## interstitial C at the coincidence interface of B20 CoSi(001) with TiN(001), one solute atom per 0.77 nm², matched at 4:9 surface cells, rotated by 0°, TiN strained by -2.4% and -2.4%
DFT-PBEsol results
remark: the same calculation in r2SCAN missed its lab check; an idealized interface, with no sites tried inside the TiN; the interface was relaxed in a higher electronic state
change in ideal work of separation per segregant atom, Rice-Wang thermodynamic model, segregant on the CoSi fracture surface (negative if embrittling): 0.55 eV